Simulation summary

At the DFT-r2SCAN level, O'3-NaNiO2 [C2/m] shows a computed derivative of the energy gap with respect to ln V of 1.33 eV, a dE_g/dP of -10.5 meV per GPa, a computed change in the minimum direct gap per unit volumetric strain of 1.29 eV and a relative increase in magnetic moments upon 1% volume expansion of 0.23 %. According to r2SCAN+rVV10, LiCaN [Pnma] has a computed derivative of the energy gap with respect to ln V of -3.78 eV, a dE_g/dP of 49.4 meV per GPa and a computed change in the minimum direct gap per unit volumetric strain of -3.78 eV. According to DFT-r2SCAN, ZnCo₂O₃(O₂) [C2/m] has a computed derivative of the energy gap with respect to ln V of -0.36 eV, a dE_g/dP of 3.1 meV per GPa and a computed change in the minimum direct gap per unit volumetric strain of 0.26 eV.